MnFeBr6 (R3, No. 146) (+3.6% (0001) biaxial strain, out-of-plane dimension fixed) was studied in rev-vdW-DF2, where its net spin moment equals 0.12 μB per atom.
Within WC, LiVF3 (R-3) (-1% biaxial strain in the (0001) plane) is found to have a net spin moment of 0.00 μB per atom.
TiVO4 (P21/c, No. 14) (-0.8% strain applied along the [100] axis) was studied in LDA, where its net spin moment equals 0.16 μB per atom.
ScNiSb (F-43m, No. 216) (fixed YNiSb cell) was studied in PBE, where its net spin moment equals 0.00 μB per atom.